Simulation summary

| Compound | System | Functional | Remark | Core-level Ge 3d5/2 binding energy (from the vacuum level of the adsorbate-free surface, calibrated to one measured line) [eV] | Core-level Ge 3d5/2 binding-energy shift (relative to the substrate's own line) [eV] |
|---|---|---|---|---|---|
| bare Ge(100), with buckled dimers (p(2×2)) | surface Ge atom (bonded to 3 Ge, and to C of the adsorbate; 0.7 Å below the adsorbate-free surface's top heavy atom) beside reacted W(CO)6 (split into C5O5W (on Ge) and CO (on Ge)), coverage 0.78 per nm² | PBEsol ΔSCF on r²SCAN+rVV10 geometries | its lab check passed, but had no case like this; a 3p hole stands in for the 3d one; other products may be lower | 34.36 | 0.54 |
| adsorbate-free (100) surface of Si0.5Ge0.5 with p(2×2)-ordered tilted dimers | surface Ge atom (bonded to 3 Si, and to Pt of the adsorbate; 0.6 Å below the adsorbate-free surface's top heavy atom) beside reacted Pt(MeCp)Me3 (split into C8H13Pt (on Ge and Si) and CH3 (on Si)), surface coverage 0.82 nm⁻² | PBEsol ΔSCF on r²SCAN+rVV10 geometries | its lab check passed, but had no case like this; one random arrangement of the alloy; a 3p hole stands in for the 3d one; other products may be lower | 34.37 | 0.44 |